Computed values

r2SCAN+U shifted to the HSE06 gap gives Co2FeV3P6O24 [P1] a calculated energy difference ΔE (absorption onset minus band gap) of 0.02 eV, a direct optical absorption onset E_onset at 10 μm⁻¹ of 1.59 eV, a direct contribution to the absorption coefficient at 589 nm of 0.80 per μm and an ideal solar cell efficiency for a 0.5 μm thick absorber with direct absorption only of 19.0 %.
r2SCAN+rVV10 shifted to the HSE06 gap gives Ba2TeS [Pmmn] a calculated energy difference ΔE (absorption onset minus band gap) of 0.32 eV, a direct optical absorption onset E_onset at 10 μm⁻¹ of 3.02 eV, a direct contribution to the absorption coefficient at 589 nm of 0.00 per μm and an ideal solar cell efficiency for a 0.5 μm thick absorber with direct absorption only of 8.6 %.
r2SCAN+rVV10 shifted to the HSE06 gap gives the Cs-K-Li-Bi compound CsKLiBi [R3m] a calculated energy difference ΔE (absorption onset minus band gap) of 0.06 eV, a direct optical absorption onset E_onset at 10 μm⁻¹ of 1.71 eV, a direct contribution to the absorption coefficient at 589 nm of 38 per μm and an ideal solar cell efficiency for a 0.5 μm thick absorber with direct absorption only of 12.5 %.
r2SCAN+rVV10 shifted to the HSE06 gap predicts that Ga4GeSe7 [Pc] has a calculated energy difference ΔE (absorption onset minus band gap) of 0.12 eV, a direct optical absorption onset E_onset at 10 μm⁻¹ of 3.22 eV, a direct contribution to the absorption coefficient at 589 nm of 0.00 per μm and an ideal solar cell efficiency for a 0.5 μm thick absorber with direct absorption only of 8.7 %.
r2SCAN+rVV10 shifted to the HSE06 gap gives In2Li2SiSe6 [Cc] a calculated energy difference ΔE (absorption onset minus band gap) of 0.26 eV, a direct optical absorption onset E_onset at 10 μm⁻¹ of 3.52 eV, a direct contribution to the absorption coefficient at 589 nm of 0.00 per μm and an ideal solar cell efficiency for a 0.5 μm thick absorber with direct absorption only of 8.1 %.
r2SCAN shifted to the HSE06 gap predicts that Rb2CrMoN4 [R3] has a calculated energy difference ΔE (absorption onset minus band gap) of 0.42 eV, a direct optical absorption onset E_onset at 10 μm⁻¹ of 1.67 eV, a direct contribution to the absorption coefficient at 589 nm of 63 per μm and an ideal solar cell efficiency for a 0.5 μm thick absorber with direct absorption only of 20.5 %.
r2SCAN+rVV10 shifted to the HSE06 gap gives Na3TlAs2 [Ibam] a calculated energy difference ΔE (absorption onset minus band gap) of 0.22 eV, a direct optical absorption onset E_onset at 10 μm⁻¹ of 2.19 eV, a direct contribution to the absorption coefficient at 589 nm of 3.8 per μm and an ideal solar cell efficiency for a 0.5 μm thick absorber with direct absorption only of 25.1 %.
r2SCAN shifted to the HSE06 gap predicts that the lithium copper neptunium sulfide Li2Cu2NpS4 [C2/m] has a calculated energy difference ΔE (absorption onset minus band gap) of 0.13 eV, a direct optical absorption onset E_onset at 10 μm⁻¹ of 2.45 eV, a direct contribution to the absorption coefficient at 589 nm of 2.0 per μm and an ideal solar cell efficiency for a 0.5 μm thick absorber with direct absorption only of 23.0 %.
r2SCAN+U shifted to the HSE06 gap gives the magnesium vanadium oxide MgV2O4 [P1] a calculated energy difference ΔE (absorption onset minus band gap) of 0.26 eV, a direct optical absorption onset E_onset at 10 μm⁻¹ of 3.05 eV, a direct contribution to the absorption coefficient at 589 nm of 0.00 per μm and an ideal solar cell efficiency for a 0.5 μm thick absorber with direct absorption only of 6.2 %.
r2SCAN shifted to the HSE06 gap predicts that FeOsTe4 [P2/m] has a calculated energy difference ΔE (absorption onset minus band gap) of 0.60 eV, a direct optical absorption onset E_onset at 10 μm⁻¹ of 1.73 eV, a direct contribution to the absorption coefficient at 589 nm of 25 per μm and an ideal solar cell efficiency for a 0.5 μm thick absorber with direct absorption only of 17.0 %.
r2SCAN+U+rVV10 shifted to the HSE06 gap gives the rubidium lithium chromium iodide Rb2LiCrI6 [C2/m] a calculated energy difference ΔE (absorption onset minus band gap) of 0.26 eV, a direct optical absorption onset E_onset at 10 μm⁻¹ of 2.41 eV, a direct contribution to the absorption coefficient at 589 nm of 0.00 per μm and an ideal solar cell efficiency for a 0.5 μm thick absorber with direct absorption only of 14.7 %.
r2SCAN+U shifted to the HSE06 gap predicts that NiCoPuO6 [P-31c] has a calculated energy difference ΔE (absorption onset minus band gap) of 0.10 eV, a direct optical absorption onset E_onset at 10 μm⁻¹ of 2.51 eV, a direct contribution to the absorption coefficient at 589 nm of 0.00 per μm and an ideal solar cell efficiency for a 0.5 μm thick absorber with direct absorption only of 16.4 %.
r2SCAN+rVV10 shifted to the HSE06 gap predicts that La5C2Br9 [Pnma] has a calculated energy difference ΔE (absorption onset minus band gap) of 0.09 eV, a direct optical absorption onset E_onset at 10 μm⁻¹ of 2.69 eV, a direct contribution to the absorption coefficient at 589 nm of 0.00 per μm and an ideal solar cell efficiency for a 0.5 μm thick absorber with direct absorption only of 11.0 %.
r2SCAN shifted to the HSE06 gap gives the sodium silver cadmium sulfide NaAgCdS2 [P3m1] a calculated energy difference ΔE (absorption onset minus band gap) of 0.02 eV, a direct optical absorption onset E_onset at 10 μm⁻¹ of 2.90 eV, a direct contribution to the absorption coefficient at 589 nm of 1.5 per μm and an ideal solar cell efficiency for a 0.5 μm thick absorber with direct absorption only of 25.6 %.
r2SCAN shifted to the HSE06 gap gives SrPd4P6 [C2/c] a calculated energy difference ΔE (absorption onset minus band gap) of 0.17 eV, a direct optical absorption onset E_onset at 10 μm⁻¹ of 1.05 eV, a direct contribution to the absorption coefficient at 589 nm of 41 per μm and an ideal solar cell efficiency for a 0.5 μm thick absorber with direct absorption only of 6.2 %.
r2SCAN+rVV10 shifted to the HSE06 gap gives C4H6NiS6 [P2_1/c] a calculated energy difference ΔE (absorption onset minus band gap) of 0.06 eV, a direct optical absorption onset E_onset at 10 μm⁻¹ of 2.80 eV and an ideal solar cell efficiency for a 0.5 μm thick absorber with direct absorption only of 21.2 %.
r2SCAN+rVV10 shifted to the HSE06 gap gives KLi2OsBr8 [P-1] a calculated energy difference ΔE (absorption onset minus band gap) of 0.05 eV, a direct optical absorption onset E_onset at 10 μm⁻¹ of 1.59 eV, a direct contribution to the absorption coefficient at 589 nm of 23 per μm and an ideal solar cell efficiency for a 0.5 μm thick absorber with direct absorption only of 31.5 %.
r2SCAN shifted to the HSE06 gap gives the europium magnesium hydride Eu2MgH6 [P-3m1] a calculated energy difference ΔE (absorption onset minus band gap) of 0.43 eV, a direct optical absorption onset E_onset at 10 μm⁻¹ of 2.37 eV, a direct contribution to the absorption coefficient at 589 nm of 0.00 per μm and an ideal solar cell efficiency for a 0.5 μm thick absorber with direct absorption only of 14.6 %.
r2SCAN+U shifted to the HSE06 gap predicts that the calcium manganese oxide Ca3Mn2O7 [I4/mmm] has a calculated energy difference ΔE (absorption onset minus band gap) of 0.47 eV, a direct optical absorption onset E_onset at 10 μm⁻¹ of 3.25 eV, a direct contribution to the absorption coefficient at 589 nm of 0.00 per μm and an ideal solar cell efficiency for a 0.5 μm thick absorber with direct absorption only of 6.0 %.
r2SCAN shifted to the HSE06 gap predicts that Ag2MnCr2S6 [C2/m] has a calculated energy difference ΔE (absorption onset minus band gap) of 0.27 eV, a direct optical absorption onset E_onset at 10 μm⁻¹ of 1.72 eV, a direct contribution to the absorption coefficient at 589 nm of 20 per μm and an ideal solar cell efficiency for a 0.5 μm thick absorber with direct absorption only of 25.4 %.
r2SCAN+rVV10 shifted to the HSE06 gap predicts that RbAs2Se4 [P-1] has a calculated energy difference ΔE (absorption onset minus band gap) of 0.35 eV, a direct optical absorption onset E_onset at 10 μm⁻¹ of 2.26 eV, a direct contribution to the absorption coefficient at 589 nm of 0.00 per μm and an ideal solar cell efficiency for a 0.5 μm thick absorber with direct absorption only of 15.4 %.
r2SCAN shifted to the HSE06 gap gives BiZrO4 [P-1] a calculated energy difference ΔE (absorption onset minus band gap) of 0.33 eV, a direct optical absorption onset E_onset at 10 μm⁻¹ of 2.91 eV, a direct contribution to the absorption coefficient at 589 nm of 0.00 per μm and an ideal solar cell efficiency for a 0.5 μm thick absorber with direct absorption only of 11.6 %.
r2SCAN shifted to the HSE06 gap predicts that KTm2Cu3Se5 [Cmcm] (remark: 4f levels left out) has a calculated energy difference ΔE (absorption onset minus band gap) of 0.45 eV, a direct optical absorption onset E_onset at 10 μm⁻¹ of 2.86 eV, a direct contribution to the absorption coefficient at 589 nm of 0.00 per μm and an ideal solar cell efficiency for a 0.5 μm thick absorber with direct absorption only of 11.6 %.
r2SCAN+rVV10 shifted to the HSE06 gap gives InBa2AsS5 [Cmc2_1] a calculated energy difference ΔE (absorption onset minus band gap) of 0.69 eV, a direct optical absorption onset E_onset at 10 μm⁻¹ of 2.95 eV, a direct contribution to the absorption coefficient at 589 nm of 0.00 per μm and an ideal solar cell efficiency for a 0.5 μm thick absorber with direct absorption only of 6.9 %.
r2SCAN+U shifted to the HSE06 gap predicts that CrNaRb2OF5 [Fmm2] has a calculated energy difference ΔE (absorption onset minus band gap) of 0.18 eV, a direct optical absorption onset E_onset at 10 μm⁻¹ of 4.83 eV, a direct contribution to the absorption coefficient at 589 nm of 0.00 per μm and an ideal solar cell efficiency for a 0.5 μm thick absorber with direct absorption only of 2.9 %.
r2SCAN+rVV10 shifted to the HSE06 gap gives the sodium silver bromide NaAg2Br3 [I4/mmm] a calculated energy difference ΔE (absorption onset minus band gap) of 1.66 eV, a direct optical absorption onset E_onset at 10 μm⁻¹ of 4.31 eV, a direct contribution to the absorption coefficient at 589 nm of 0.00 per μm and an ideal solar cell efficiency for a 0.5 μm thick absorber with direct absorption only of 0.0 %.
r2SCAN shifted to the HSE06 gap gives the lithium calcium magnesium silicide Li2CaMg2Si2 [R-3m] a calculated energy difference ΔE (absorption onset minus band gap) of 1.48 eV, a direct optical absorption onset E_onset at 10 μm⁻¹ of 1.87 eV, a direct contribution to the absorption coefficient at 589 nm of 24 per μm and an ideal solar cell efficiency for a 0.5 μm thick absorber with direct absorption only of 0.1 %.
r2SCAN+rVV10 shifted to the HSE06 gap gives As4S4 [C2/c] a calculated energy difference ΔE (absorption onset minus band gap) of 0.23 eV, a direct optical absorption onset E_onset at 10 μm⁻¹ of 2.98 eV, a direct contribution to the absorption coefficient at 589 nm of 0.00 per μm and an ideal solar cell efficiency for a 0.5 μm thick absorber with direct absorption only of 9.8 %.
r2SCAN+U+rVV10 shifted to the HSE06 gap gives VTl2I2Br4 [Immm] a calculated energy difference ΔE (absorption onset minus band gap) of 0.19 eV, a direct optical absorption onset E_onset at 10 μm⁻¹ of 1.58 eV, a direct contribution to the absorption coefficient at 589 nm of 12 per μm and an ideal solar cell efficiency for a 0.5 μm thick absorber with direct absorption only of 28.7 %.
r2SCAN+rVV10 shifted to the HSE06 gap gives the cesium rubidium cadmium phosphide Cs2Rb2CdP2 [R-3m] a calculated energy difference ΔE (absorption onset minus band gap) of 0.86 eV, a direct optical absorption onset E_onset at 10 μm⁻¹ of 2.63 eV, a direct contribution to the absorption coefficient at 589 nm of 0.35 per μm and an ideal solar cell efficiency for a 0.5 μm thick absorber with direct absorption only of 11.7 %.
r2SCAN+U shifted to the HSE06 gap predicts that the sodium silver nickel oxide Na2AgNiO4 [P2/m] has a calculated energy difference ΔE (absorption onset minus band gap) of 0.38 eV, a direct optical absorption onset E_onset at 10 μm⁻¹ of 2.12 eV, a direct contribution to the absorption coefficient at 589 nm of 9.1 per μm and an ideal solar cell efficiency for a 0.5 μm thick absorber with direct absorption only of 18.4 %.
r2SCAN shifted to the HSE06 gap gives Na3Ce2InS6 [C2/m] a calculated energy difference ΔE (absorption onset minus band gap) of 0.11 eV, a direct optical absorption onset E_onset at 10 μm⁻¹ of 4.88 eV, a direct contribution to the absorption coefficient at 589 nm of 0.00 per μm and an ideal solar cell efficiency for a 0.5 μm thick absorber with direct absorption only of 5.9 %.